First-principles data

hybrid DFT (HSE06) gives the point defect Cd_In in InAl5P3Sb3 [No. 156] (1 of 4 replaced) (remark: doubtful: it includes the strain energy of another functional's geometry) a substitutional energy of 0.1 eV.
hybrid DFT (HSE06) predicts that a (001)-oriented slab of LaCuIn2 (thickness t ≈ 11 Å (ordered-cell indices), Cd substitution at the outermost In sites) has a work function of 3.8 eV.
hybrid DFT (HSE06) predicts that the point defect Va_C (q = 0) (next to 6 Ta) in V2HfTa2C5 [No. 160] (40 atoms per supercell) has a density of electronic states g(E) within roughly 0.4 eV on either side of the Fermi level of 0.267 states/eV per atom.
DFT-PBEsol predicts that La2ScZn (110) [No. 99] (slab thickness = 5.0 Å) has a computed band-gap energy of 0.0 eV.
HISS gives Rh4PtAl5 [No. 123] a computed band-gap energy of 0.0 eV.
DFT-PBEsol predicts that Ba2Al3GaO8 [No. 143] (remark: doubtful: the cell and its end members may not have kept one structure) has a formation energy referenced to the P6322 phases of BaAl2O4 and BaGa2O4 of 1.841 meV per atom.
BLYP gives La8Ir3RhAu3 [No. 166] a density of electronic states g(E) within roughly 0.4 eV on either side of the Fermi level of 0.613 states/eV per atom.
PET-OMAD-S (machine-learned potential) gives Ca2LaN2 (11-20) [No. 166] (slab thickness = 7.4 Å) a surface energy per unit area of 0.6 J/m2.
rev-vdW-DF2 gives ZrAgAl (11-20) [No. 194] (slab thickness = 6.8 Å) a density of electronic states g(E) within roughly 0.2 eV on either side of the Fermi level of 1.113 states/eV per atom.
hybrid DFT (HSE06) predicts that Sr2Ca [No. 139] has a density of electronic states g(E) within roughly 0.2 eV on either side of the Fermi level of 1.117 states/eV per atom.
BEEF-vdW predicts that ScCo4Sb2 (100) [No. 136] (slab thickness = 7.3 Å) has a total magnetic moment per atom of 0.9 μB per atom.
DFT-PBEsol gives vanadium on the Cd site in wurtzite cadmium(II) telluride (1 of 18 replaced) a substitutional energy of 1.7 eV.
DFT (LDA) predicts that the point defect Ca_Pd in delafossite PdCoO2 [No. 166] (1 of 7 replaced) has a density of electronic states g(E) within roughly 0.4 eV on either side of the Fermi level of 0.422 states/eV per atom.
r²SCAN+D3(BJ)-ATM+SOC gives La6RhSn2 (10-10) [No. 189] (slab thickness = 22.0 Å) (remark: doubtful: it includes the strain energy of another functional's geometry) a surface energy per unit area of 1.0 J/m2.
DFT-PBEsol gives Sr4Li3AgTe4F4 [No. 121] a ΔH_f of -2.2 eV atom⁻¹.
SevenNet-l3i5 (machine-learned potential) gives Cs2AlH4F [No. 123] a bulk modulus B_0 of 14 GPa.
DFT (r2SCAN) predicts that a (100)-oriented surface of copper germanium sulphide (Cu2GeS3) [No. 36] (slab thickness = 11.0 Å) has an E_vac − E_CBM of 4.1 eV.
DFT-PBEsol predicts that Nb2Mn3Al [No. 194] has a stiffness matrix element C13 of 146.0 GPa, a stiffness matrix element C33 of 369.4 GPa, a stiffness matrix element C44 of 80.93 GPa, a largest on-site spin moment of 0.630 μB, a ν (Hill average) of 0.374 and a longitudinal sound velocity v_l (polycrystalline) of 6.200 km s⁻¹.
DFT (r2SCAN) gives TaNb3S8 [No. 71] a density of electronic states g(E) within roughly 0.4 eV on either side of the Fermi level of 0.526 states/eV per atom.
DFT (r2SCAN) gives Sc3CoAl3Sn2 [No. 157] a unit-cell parameter a of 6.962 angstrom and a cell parameter along the c axis of 4.065 angstrom.
DFT (r2SCAN) predicts that the point defect Si_Ga (site 1 of 3) in La2Pd3InGa4 [No. 21] (1 of 12 replaced) (remark: doubtful: it includes the strain energy of another functional's geometry) has a substitutional energy of -0.1 eV.
DFT (r2SCAN) gives Ca2BeN2 (100) [No. 139] (slab thickness = 3.5 Å) a surface energy per unit area of 1.1 J/m2.
DFT-PBEsol predicts that YAlCO [No. 166] (remark: without LO-TO splitting) has a top zone-centre optical mode of 749 cm⁻¹.
DFT-PBEsol gives the point defect Mn_Al in Pt2CuAl [No. 123] (1 of 8 replaced) a density of electronic states g(E) within roughly 0.4 eV on either side of the Fermi level of 0.243 states/eV per atom, a spin polarization ratio near the Fermi energy of 8.77 %, a net magnetic moment of the simulation cell (spin only) of 4.447 μB and a largest on-site spin moment of 3.815 μB.
hybrid DFT (HSE06) predicts that the (100) surface of CaMnFeGe2 [I-4m2] (7.7 Å film) (remark: doubtful: it includes the strain energy of another functional's geometry) has a surface energy per unit area of 1.2 J/m2.
DFT (r2SCAN) gives BaMgAg [No. 62] a unit-cell parameter a of 8.088 angstrom, a lattice constant b of 4.899 angstrom, a cell parameter along the c axis of 9.325 angstrom, a D_calc of 4.845 g/cm3, a mean distance to the closest neighbouring atom of 3.051 angstrom and a shortest nearest-neighbor distance of 2.876 angstrom.
PET-OMAD-S (machine-learned potential) gives Y2VIrRh2 [No. 12] a bulk modulus B_0 of 155 GPa.
hybrid DFT (HSE06) gives SrFe2NAs (100) [No. 63] (slab thickness = 3.9 Å) (remark: doubtful: it includes the strain energy of another functional's geometry) a surface energy per unit area of 1.1 J/m2.
DFT (LDA) predicts that the point defect Ge_Pt in PtTe [No. 166] (1 of 14 replaced) has a density of electronic states g(E) within roughly 0.4 eV on either side of the Fermi level of 0.476 states/eV per atom.
WC gives the point defect K_Sr in SrCa2Ga2 [No. 127] (1 of 6 replaced) (remark: doubtful) a density of electronic states g(E) within roughly 0.4 eV on either side of the Fermi level of 0.737 states/eV per atom.
DFT (LDA) predicts that In2Ga2AsSb3 (11-20) [No. 156] (slab thickness = 6.6 Å) has a valence band maximum below the vacuum level of 5.1 eV.
hybrid DFT (HSE06) predicts that K2SBr3Cl3 [Fmm2] has a directionally averaged hole effective mass (harmonic mean) of 1.426 mₑ and a formation energy referenced to the Fm-3m phases of K2SCl6 and K2SBr6 of 4.863 meV per atom.